{"compound": "Rh3Ge2Se2", "space_group": "R-3m", "method": "r²SCAN", "energy of formation [eV per atom]": -0.25}